Q: What does r2SCAN+rVV10 give for YSiTe3 (space group P-1)?
A: The density is 4.93 g cm⁻³, the energy relative to competing phases is -21 meV atom⁻¹ and the energy of cohesion is 4.25 eV atom⁻¹.

Task: estimate the r2SCAN+U result for Ca₃VO₄ (space group R3̄m).
Answer: enthalpy of formation -3.0 eV atom⁻¹

Q: What does r²SCAN give for ScTiCo₂Si₂ (space group P2₁/m)?
A: The G is 90 GPa and the modulus of elasticity is 224 GPa.

Q: What does r²SCAN give for a Hf₂Os₄AlSb(100) slab (space group P4/mmm) (remark: may be polar)?
A: The specific surface energy is 2.4 J/m^2.

Q: What does r²SCAN give for Li₃AlHfO₅ (space group Cm)?
A: The total magnetic moment per atom is 0.0 μB/atom.

Q: What does r²SCAN give for NaLiO (space group P6₃/mmc)?
A: The G is 46 GPa and the modulus of elasticity is 111 GPa.

Task: estimate the r2SCAN+rVV10 result for KBa₄GaAs₂Te₃ (space group P2₁/c).
Answer: K0 29 GPa

Task: estimate the r²SCAN result for an Ag₃NbS₄(311) slab (space group P4̄3m) (remark: may be polar).
Answer: specific surface energy 0.5 J/m^2

Q: What does r²SCAN give for Mg2Sc3Hf3N8 (space group C2/m)?
A: The K0 is 214 GPa.

Q: What does r²SCAN give for Zn3Ge5Re4O6N10 (space group Cm)?
A: The total magnetic moment per atom is 0.0 μB/atom.

Q: What does r²SCAN give for K3NaLa4O8 (space group R3m)?
A: The total magnetic moment per atom is 0.0 μB/atom.

Q: What does r²SCAN give for Ta₅Nb₃C₄ (space group P2₁/m)?
A: The enthalpy of formation is -0.7 eV atom⁻¹.

Q: What does r2SCAN+rVV10 give for an Ag₂ZnSiSe₄(211) slab (space group I4̄)?
A: The specific surface energy is 0.5 J/m^2.

Q: What does r2SCANh give for Lu₁₅CoTi₈O₄₀ (space group P1) (spin-paired calculation)?
A: The atomic volume is 14 Å3/atom.

Q: What does r²SCAN give for Ga₃Al₄SbAs₄P₂ (space group Imm2)?
A: The density is 4.15 g cm⁻³, the energy relative to competing phases is 25 meV atom⁻¹ and the energy of cohesion is 3.65 eV atom⁻¹.

Q: What does r²SCAN give for Sr₇Ga₂Te₈ (space group R3̄m)?
A: The atomic volume is 36 Å3/atom.

Task: estimate the r²SCAN result for WTc2Si (space group Cm).
Answer: atomic volume 14 Å3/atom

Task: estimate the r²SCAN result for Mg₃ZnO₄ (space group I4/mmm).
Answer: optical dielectric constant calculated with r2SCAN 3.41

Q: What does G0W0 with spin-orbit coupling give for PbHfTi2O8 (space group C2/c)?
A: The theoretical E_gap is 3.7 eV.

Task: estimate the r²SCAN result for a MgZrRh₂(213̄0) slab (space group P6₃/mmc).
Answer: work function φ 3.8 eV

Task: estimate the HSE result for La₃Dy₃Cu₂Si₂S₁₄ (space group P3) (remark: 4f levels left out).
Answer: theoretical smallest direct gap 2.84 eV and theoretical Eg^SOC 2.64 eV

Task: estimate the the study of doping limits (r2SCAN+rVV10, against HSE06's band edges) result for CsDySe₂ (space group R3̄m).
Answer: E_pin(p-type) − E_VBM -0.54 eV, n-type doping limit below the conduction band minimum -1.08 eV and larger of the n-type and p-type doping limits -0.54 eV

Q: What does HSE give for Na2Y3AgTe6 (space group C2/m)?
A: The theoretical smallest direct gap is 2.16 eV and the theoretical Eg^SOC is 1.49 eV.

Task: estimate the the study of adsorption in HSE06 (starting from r2SCAN+rVV10's structures) result for a TlIn₇P₈(101̄0) slab (space group P3m1).
Answer: HSE06 adsorption energy of O 1.03 eV